Simulation summary

Formula; Space group; Functional; Remark; Result
Al6P2As3Sb; Pmm2; PET-OMAD-S (machine-learned potential); -; "Voigt–Reuss–Hill shear modulus 35.84 GPa; Young's modulus (Voigt–Reuss–Hill average) 91.53 GPa; maximum zone-centre vibrational frequency of the computational cell 425.0 1/cm; Voigt-Reuss-Hill Poisson ratio ν_VRH 0.277; empirically predicted hardness HV 5.411 GPa; polycrystalline longitudinal sound velocity 5.809 km s⁻¹"
Al₄GaN₃As₂; P1; PET-OMat-S+D3(BJ) (machine-learned potential); -; "Voigt–Reuss–Hill shear modulus 71.72 GPa; Young's modulus (Voigt–Reuss–Hill average) 180.1 GPa; maximum zone-centre vibrational frequency of the computational cell 633.3 1/cm; alloy formation enthalpy from the C2 parent compounds Ga₅N₃As₂ and Al₅N₃As₂ 17.68 meV/atom; Voigt-Reuss-Hill Poisson ratio ν_VRH 0.256; empirically predicted hardness HV 10.83 GPa"
TiAuAl2; P4/mmm; EAM (force field); doubtful: it relaxed to a cell whose proportions differ from the given one's by over 8%; "Voigt–Reuss–Hill shear modulus 19.14 GPa; Young's modulus (Voigt–Reuss–Hill average) 52.88 GPa; C11 111.6 GPa; C12 90.76 GPa; C13 64.12 GPa; C33 68.00 GPa"
AlBPSb; P3m1; HSE; -; "Voigt–Reuss–Hill shear modulus 65.21 GPa; Young's modulus (Voigt–Reuss–Hill average) 159.2 GPa; C11 193.9 GPa; C12 49.35 GPa; C13 33.27 GPa; C33 237.9 GPa"